| crystal | system | method | remark | result |
|---|---|---|---|---|
| SiH2CH3 adsorbed on Ru/Si-terminated CsCl-type RuSi(110) precovered with 7.2 Cl per nm² | 0.97 nm² cell | rev-vdW-DF2 | the surface itself rearranges | d(Si_ads–Ru_surf), shortest 2.48 Å; shortest bond between an Si atom of the adsorbate and an Si atom of the surface 2.86 Å; d(H_ads–Ru_surf), shortest 1.68 Å; intra-adsorbate C–H bond length 1.10 Å; intra-adsorbate C–Si bond length 1.86 Å; d_max(Si-H) within the adsorbate 1.78 Å |
| SiH₃ adsorbed on the Ru(0001) surface precovered with 6.9 × 10^14 Cl atoms/cm² | 1.02 nm² cell | rev-vdW-DF2 | - | d(Si_ads–Ru_surf), shortest 2.37 Å; d(H_ads–Ru_surf), shortest 1.71 Å; d_max(Si-H) within the adsorbate 1.76 Å |